| formula | space group | system | theory | electron work function [eV] |
|---|---|---|---|---|
| CuZr | Cm, #8 | (001) surface, outermost layer Zr, subsurface Zr and 2 Cu | r2SCAN | 3.49 |
| Ag<sub>4</sub>La<sub>5</sub>Zn | P4/mmm, #123 | (100) surface, outermost layer Ag<sub>4</sub>Zn, subsurface 5 La | r2SCAN | 4.03 |
| Mg<sub>2</sub>Ni<sub>3</sub>Si Laves phase | - | (0001) surface, outermost layer a half layer of Si, subsurface Mg | r2SCAN | 3.72 |
| AsGe<sub>2</sub>S<sub>2</sub> | C2/m, #12 | (401) surface, outermost layer S, subsurface Ge | r2SCAN+rVV10 | 4.71 |
| CuErIn | P-62m, #189 | (10-10) surface, outermost layer In, subsurface Cu | r2SCAN | 4.38 |
| AlMgPt | Pnma, #62 | (100) surface, outermost layer Mg, subsurface Al | r2SCAN | 3.59 |
| CrGe | P213 | (111) surface, ending in Ge over 3 Cr | r2SCAN | 4.45 |
| N<sub>5</sub>Sc<sub>4</sub>Zr | Immm, #71 | (011) surface, outermost layer a half layer of Sc, subsurface N, Sc, N and Zr | r2SCAN | 2.12 |